First-principles data

Compound, Space group, System, Method, Work function [eV]
NbSn₂, I4/mmm, "(001) facet, 9.3 Å slab", DFT-PBEsol, 3.94